When the dissociation of adsorbed CH₃OH into CH₃O* and H* on Ru(0001) carrying 0.6 p-cymene per nm² (1.59 nm² cell, cymene: p-cymene) is calculated with harmonic transition-state theory on rev-vdW-DF2 (remark: this method missed its lab check on clean surfaces' barriers; any barrier to entering the layer is left out), the log10 of the reaction probability per collision from the gas (300 °C, if the layer doesn't block it) is -1.8.
When the reaction CH3OH* → CH2OH* + H* on Rh(111) precovered with 11.9 F per nm² (1.01 nm² cell) is calculated with harmonic transition-state theory on RPBE//rev-vdW-DF2 (remark: the barrier may be too high, as the path starts above the reactants' lowest state; any barrier to entering the layer is left out; only an estimate, as no saddle converged), the log10 of the reaction probability per collision from the gas (300 °C, if the layer doesn't block it) is -17.4.